{"formula": "Si5CGe4", "sg": "I-4m2", "case": "at 12 GPa", "xc": "MACE-MPA-0 (machine-learned potential)", "lowest optical phonon at the zone centre (negative if imaginary) [cm⁻¹]": 69.55}
{"formula": "Pd3AuInSn", "sg": "P3m1", "xc": "r2SCAN", "lattice constant a [Å]": 4.573, "lattice constant c [Å]": 5.666, "density [g/cm³]": 12.13, "mean distance to the nearest neighbour [Å]": 2.727}
{"formula": "scheelite-type lead(II) molybdate", "observed": "formation enthalpy -1051.9 kJ/mol (wulfenite, 298.15 K)", "xc": "PBEsol", "energy of formation [eV/atom]": -1.89}
{"formula": "defect chalcopyrite zinc gallium telluride", "observed": "density 5.67 g/cm³ (defect chalcopyrite, structure assignment uncertain), a = 5.937, c = 11.87 Å (defect chalcopyrite, 298 K, structure uncertain)", "xc": "PBEsol", "density [g/cm³]": 5.734, "mean distance to the nearest neighbour [Å]": 2.635, "lattice constant a [Å]": 5.929, "lattice constant c [Å]": 11.78, "mean distance from Ga to its 4 nearest neighbours [Å]": 2.637}
{"formula": "SrSn2Te3", "sg": "P-3m1", "xc": "r2SCAN", "calculated band gap [eV]": 0.90}
{"formula": "BaSrInGaAl2", "sg": "Imm2", "xc": "r2SCAN+D3(BJ)+SOC", "remark": "doubtful: it includes the strain energy of another functional's geometry", "energy of formation [eV/atom]": -0.43}
{"formula": "rock-salt silver(I) chloride", "observed": "shear modulus 7.1 GPa, Young's modulus 20 GPa, C11 59.2 GPa (rock-salt, single crystal, 300 K), C12 36.2 GPa (NaCl type, single crystal, 298 K)", "xc": "PBEsol", "hole mass (harmonic mean over directions) [m_e]": 0.632, "shear modulus (Hill average) [GPa]": 7.75, "Young's modulus (Hill average) [GPa]": 22.25, "elastic constant C11 [GPa]": 77.80, "elastic constant C12 [GPa]": 46.12}
{"formula": "B5P2AsSb2", "sg": "R3m", "xc": "r2SCAN", "remark": "without LO-TO splitting", "top optical phonon [cm-1]": 785}
{"formula": "Ta4CuNi2", "sg": "Cmmm", "xc": "HSE06", "volume [Å³/atom]": 14.8}
{"formula": "Hg3Zn2S5", "sg": "Imm2", "xc": "PBEsol", "energy of formation [eV/atom]": -0.44}
{"formula": "CuAgZnSiS4", "sg": "I-4", "xc": "PBEsol", "remark": "doubtful", "static permittivity": 9.9}
{"formula": "ZrPt2S3Se3", "sg": "P3m1", "xc": "r2SCAN+D3(BJ)", "volume [Å³/atom]": 21.0}
{"formula": "NbTi3C4", "sg": "Cmmm", "xc": "HISS", "calculated band gap [eV]": 0.00}
{"formula": "GdCuO2", "sg": "P63/mmc", "case": "at 4.5 GPa", "xc": "r2SCAN", "lowest optical phonon at the zone centre (negative if imaginary) [cm⁻¹]": 21.69}
{"formula": "Ti2Ga3N5", "sg": "Imm2", "case": "at the lattice parameters of Sc2Ga3N5", "xc": "HSE06", "density of states within about 0.2 eV of the Fermi level [states/eV per atom]": 0.168}
{"formula": "NaLaTe2", "sg": "R-3m", "xc": "r2SCAN", "calculated band gap [eV]": 1.86}